Calculated properties

Calculations on the elementary step CH₃C(CH₂)CH₂* → TMM* + H* on Mo(111) (TMM = trimethylenemethane) (tmm: trimethylenemethane) with r²SCAN+rVV10//rev-vdW-DF2 (remark: the same calculation in rev-vdW-DF2 missed its lab check) yield an activation barrier from the adsorbed reactant of 0.36 eV.

With r²SCAN+rVV10//rev-vdW-DF2, we obtain for the surface dissociation step HCO* + * → CO* + H* on Al/Sc-terminated Al₃Sc(111) (remark: the same calculation in rev-vdW-DF2 missed its lab check) an activation barrier from the adsorbed reactant of 1.01 eV.

Calculations on CHOH(ads) → HCO(ads) + H(ads) on Si-terminated NbSi₂(101̄2) with optB88-vdW//rev-vdW-DF2 (remark: the same calculation in rev-vdW-DF2 missed its lab check; the surface itself rearranges) yield an activation barrier from the adsorbed reactant of 0.48 eV.

With RPBE//rev-vdW-DF2, we obtain for the elementary step SiHCH₃* + * → CH₃* + SiH* on Si-terminated CoSi₂(111) an activation barrier from the adsorbed reactant of 1.43 eV.

With RPBE//rev-vdW-DF2, we obtain for CH₃CHCHC* → CH₃CCHC* + H* on Co(0001) an activation barrier from the adsorbed reactant of 0.60 eV.

With optB88-vdW//rev-vdW-DF2, we obtain for the reaction Al(CH3CH(CH2)CH3)2F* → Al(CH3CH(CH2)CH3)F* + CH3CH(CH2)CH3* on Al-terminated Al3Ta(110) (remark: the same calculation in rev-vdW-DF2 missed its lab check) an activation barrier from the adsorbed reactant of 0.58 eV and an energy of the transition state relative to the gas-phase reactant of -1.39 eV.

With optB88-vdW//rev-vdW-DF2, we obtain for the reaction AlH2(acac)* → AlH(acac)* + H* on Ir(111) (acac: acetylacetonate) (remark: the same calculation in rev-vdW-DF2 missed its lab check; a bond is so stretched that an adsorbate may be little more than its pieces) an activation barrier from the adsorbed reactant of 0.08 eV.

Calculations on the dissociation of CH₃C(CH)CH₃* into CH₃C(CH)CH₂* and H* on Si-terminated hexagonal MoSi₂(101̄1) with RPBE//rev-vdW-DF2 (remark: the barrier may be too low, as DFT didn't follow the whole path) yield an activation barrier from the adsorbed reactant of 1.11 eV.

Calculations on NiCl₂* dissociation to NiCl* + Cl* on Ni-terminated δ-Ni₂Si(100) (cell axes ordered b < a < c) with r²SCAN+rVV10//rev-vdW-DF2 (remark: the same calculation in rev-vdW-DF2 missed its lab check) yield an activation barrier from the adsorbed reactant of 0.22 eV and an energy of the transition state relative to the gas-phase reactant of -3.47 eV.

Calculations on the elementary step CH₂NCH* + * → CH₂N* + CH* on Si-terminated TaSi₂(101̄2) with RPBE//rev-vdW-DF2 (remark: the surface itself rearranges; the barrier may be far too high, as the path may not begin at the reactant's lowest pose) yield an activation barrier from the adsorbed reactant of 1.05 eV.

Calculations on the elementary step Si₂H₆* → SiH₃SiH₂* + H* on NiSi(111) (Ni/Si termination, Si precoverage 2.6 nm⁻²) (1.16 nm² surface supercell) with rev-vdW-DF2 (remark: this method missed its lab check on clean surfaces' barriers) yield an activation barrier from the adsorbed reactant of 0.24 eV, a reverse activation barrier from the separately adsorbed products of 1.02 eV and an energy of the transition state relative to the gas-phase reactant of -0.15 eV.

With r²SCAN+rVV10//rev-vdW-DF2, we obtain for the reaction CH3CO* → CH3* + CO* on Ru(10-11) (remark: the same calculation in rev-vdW-DF2 missed its lab check) an activation barrier from the adsorbed reactant of 1.02 eV.

Calculations on the surface reaction AlH(CH₂CHCH₂)_ads → AlH_ads + CH₂CHCH₂_ads at the Al/Ni-terminated (110) surface of NiAl with RPBE//rev-vdW-DF2 yield an activation barrier from the adsorbed reactant of 1.10 eV.

Calculations on the reaction Al(iPr-amd)Cl2* → Al(iPr-amd)Cl* + Cl* on Al/Co-terminated CoAl(110) (iPr-amd: N,N'-diisopropylacetamidinate) with RPBE//rev-vdW-DF2 (remark: the program warned about an electronic state; the reactant is unbound in this method, so this means little) yield an activation barrier from the adsorbed reactant of 0.06 eV.

With r²SCAN+rVV10//rev-vdW-DF2, we obtain for bond scission in SiClCH₃* yielding SiCH₃* + Cl* on Si-terminated TiSi(210) (axes chosen so that b < c < a) (remark: the same calculation in rev-vdW-DF2 missed its lab check) an activation barrier from the adsorbed reactant of 0.27 eV.

With RPBE//rev-vdW-DF2, we obtain for the surface reaction CH₄(a) → CH₃(a) + H(a) on Rh(111) at a pre-existing CH₃ coverage of 6.0 nm⁻² (1.01 nm² surface supercell) (remark: the search may have missed a lower arrangement of the layer; the reactant is unbound in this method, so this means little) an activation barrier from the adsorbed reactant of 0.89 eV.

With optB88-vdW//rev-vdW-DF2, we obtain for the surface dissociation step AlClF* + * → AlCl* + F* on Al/Ir-terminated IrAl(110) (remark: the same calculation in rev-vdW-DF2 missed its lab check) an activation barrier from the adsorbed reactant of 1.04 eV.

With RPBE//rev-vdW-DF2, we obtain for Al(N(CH₃)₂)2Cl* decomposition to Al(N(CH₃)₂)Cl* and N(CH₃)₂* on the Al-terminated (110) surface of Al₃Ti an activation barrier from the adsorbed reactant of 0.85 eV and an energy of the transition state relative to the gas-phase reactant of -0.46 eV.

Calculations on the reaction CH3CH2CH2C* → CH3CH2CHC* + H* on Si-terminated C49-TiSi2(021) (axes a < c < b) with r²SCAN+rVV10//rev-vdW-DF2 (remark: the same calculation in rev-vdW-DF2 missed its lab check) yield an activation barrier from the adsorbed reactant of 1.12 eV.

With optB88-vdW//rev-vdW-DF2, we obtain for the decomposition of adsorbed AlCl to Al and Cl adatoms over aluminum-terminated RuAl(100) (remark: the same calculation in rev-vdW-DF2 missed its lab check) an activation barrier from the adsorbed reactant of 0.18 eV and an energy of the transition state relative to the gas-phase reactant of -1.26 eV.

Calculations on the reaction SiH2OC(CH3)(CHC(CH3)(O))* → SiHOC(CH3)(CHC(CH3)(O))* + H* on Sc/Si-terminated ScSi(010) (axes c < a < b) with RPBE//rev-vdW-DF2 (remark: the program warned about an electronic state; the barrier may be too low, as DFT didn't follow the whole path) yield an activation barrier from the adsorbed reactant of 0.49 eV.

Calculations on the reaction CH3I* → CH3* + I* on Mo/N-terminated β-Mo2N(001) with rev-vdW-DF2 (remark: this method missed its lab check) yield an activation barrier from the adsorbed reactant of 0.24 eV and an energy of the transition state relative to the gas-phase reactant of -0.91 eV.

With r²SCAN+rVV10//rev-vdW-DF2, we obtain for cleavage of a bond to H in SiH₃N(C(CH₃)(NCH₃))(CH₃)* forming SiH₂N(C(CH₃)(NCH₃))(CH₃)* and H* on CoSi(100) terminated by a mixed Co/Si layer (remark: the same calculation in rev-vdW-DF2 missed its lab check; it probably has a faster way to split; the slab's lower magnetic state isn't used) an activation barrier from the adsorbed reactant of 0.06 eV and an energy of the transition state relative to the gas-phase reactant of -3.01 eV.

With rev-vdW-DF2, we obtain for CF₃C(O)O* → CF₂C(O)O* + F* on Cu(111) (remark: this method missed its lab check) an activation barrier from the adsorbed reactant of 1.35 eV.